When Nb substituting for Si in orthorhombic ZnSiN2 (Pna21) (1 in 8) is calculated with r2SCAN, the substitution energy E_sub is 2.76 eV.

We ran vdW-DF-cx on Bi at the As position (BiAs) (8-fold site) in tungsten diarsenide (C2/m) (1 out of 24) (remark: doubtful: it includes the strain energy of another functional's geometry) and found that its substitution energy E_sub is 1.54 eV.

We ran MS0 on Sn at the In position (SnIn) (site 1 of 6) in In3P2Sb (Cm) (1 out of 18) (remark: doubtful: it includes the strain energy of another functional's geometry) and found that its substitution energy E_sub is 0.91 eV.

When Si at the Al position (SiAl) in Sc3Zn8Al (R3m) (1 out of 4) is calculated with PET-MAD-S 1.6 (machine-learned potential), the substitution energy E_sub is 0.67 eV.

When As at the Sb position (AsSb) in CsNaSb (I4/mmm) (1 out of 10) is calculated with LDA (remark: doubtful: it includes the strain energy of another functional's geometry), the substitution energy E_sub is 0.15 eV.

We ran r2SCAN on Cu substituting for Cd in Ag2CdSiS4 (Pmn21) (1 in 4) and found that its substitution energy E_sub is 1.52 eV.

When Ga substituting for Sn in NbNi2Sn (Fm-3m) (1 in 8) is calculated with r²SCAN+rVV10, the substitution energy E_sub is -0.76 eV.

We ran HSE06 on Ag substituting for Hg in Cd3HgTe4 (Amm2) (1 in 4) (remark: doubtful: it includes the strain energy of another functional's geometry) and found that its substitution energy E_sub is 0.97 eV.

We ran PBEsol on As at the S position (AsS) in Ag2HgSnS2Se2 (C2) (1 out of 8) and found that its substitution energy E_sub is 1.07 eV.

When P substituting for S in CaCu2GeS4 (I-42m) (1 in 16) is calculated with LDA (remark: doubtful: it includes the strain energy of another functional's geometry), the substitution energy E_sub is 1.74 eV.

We ran PBEsol on Sb substituting for Pt in PtTe (P63/mmc) (1 in 16) (remark: doubtful: two programs disagree under PBEsol) and found that its substitution energy E_sub is 1.18 eV.

When Cd at the In position (CdIn) in InGaS3 (P6_1) (1 out of 6) is calculated with r2SCAN, the substitution energy E_sub is 1.53 eV.

When Pb at the Sb position (PbSb) in TiPd5Sb (P4/mmm) (1 out of 4) is calculated with PET-OMAD-S (machine-learned potential), the substitution energy E_sub is 0.76 eV.

When In at the Ir position (InIr) in Mo3Ir (Pm-3n) (1 out of 8) is calculated with HSE06, the substitution energy E_sub is 1.14 eV.

When Mg substituting for Cu in Cu2HgSnS4 (I-42m) (1 in 8) is calculated with r2SCAN, the substitution energy E_sub is -1.50 eV.

When vanadium at the Hf position in Hf4GeSi (P4/mcc) (1 out of 16) is calculated with r²SCAN+SOC (remark: doubtful: it includes the strain energy of another functional's geometry), the substitution energy E_sub is 1.09 eV.

We ran r²SCAN+rVV10 on H substituting for O in MgLa2GeO6 (R-3) (1 in 18) and found that its substitution energy E_sub is 6.39 eV.

We ran optB86b-vdW on Au at the Pd position (AuPd) in Mg3Pd3In (R-3m) (1 out of 12) (remark: doubtful: it includes the strain energy of another functional's geometry) and found that its substitution energy E_sub is 0.48 eV.

We ran AM05 on Bi at the Hg position (BiHg) (next to 2 Se and 2 Te) in Cd2Hg2Se3Te (P1) (1 out of 8) (remark: doubtful: it includes the strain energy of another functional's geometry) and found that its substitution energy E_sub is 0.96 eV.

When Sn substituting for Al in TaFe2Al (P4/mmm) (1 in 8) is calculated with HSE06 (remark: doubtful: it includes the strain energy of another functional's geometry), the substitution energy E_sub is 2.58 eV.

We ran r2SCAN on Ge at the C position (GeC) (next to 4 Si) in Ti2Si3C5 (Imm2) (1 out of 25) and found that its substitution energy E_sub is 2.67 eV.

We ran r2SCAN on Si at the Ge position (SiGe) in Ti3Ir2Ge3 (P-62m) (1 out of 9) and found that its substitution energy E_sub is -0.22 eV.

We ran PBEsol on Ba at the Nb position (BaNb) in niobium tetratelluride (C2/c) (1 out of 6) and found that its substitution energy E_sub is -0.17 eV.

We ran PBEsol on Mo at the Ti position (MoTi) in Ti2Nb3Ge3 (P6_3/mcm) (1 out of 8) and found that its substitution energy E_sub is 0.72 eV.

We ran MACE-MPA-0 (machine-learned potential) on Pt substituting for Al in AgAlS2 (P3m1) (1 in 9) and found that its substitution energy E_sub is 2.19 eV.

We ran LDA on I substituting for Te in Ge4S2SeTe (Cc) (1 in 4) (remark: doubtful: it includes the strain energy of another functional's geometry) and found that its substitution energy E_sub is -0.12 eV.

When Fe at the Ni position (FeNi) in Ti2NiB2 (P4/mbm) (1 out of 8) is calculated with HSE06, the substitution energy E_sub is 0.88 eV.

When F at the N position (FN) in tricobalt nitride (P6_322) (1 out of 6) is calculated with PBEsol, the substitution energy E_sub is 1.62 eV.

When Ir at the Ti position (IrTi) in titanium disilicide (P3_212) (1 out of 9) is calculated with HSE06, the substitution energy E_sub is 0.10 eV.

We ran PET-MAD-S 1.6 (machine-learned potential) on Al substituting for In (next to 3 Cu and 7 Ni) in Ni5Cu3In4 (P2/m) (1 in 8) and found that its substitution energy E_sub is -1.08 eV.

When Pd at the Cu position (PdCu) in Pt2CuZn (P4/mmm) (1 out of 8) is calculated with BLYP (remark: doubtful: it includes the strain energy of another functional's geometry), the substitution energy E_sub is 0.38 eV.

We ran HSE06 on As at the S position (AsS) (site 3 of 3) in Cd6S5Se (Pmmm) (1 out of 20) and found that its substitution energy E_sub is 2.51 eV.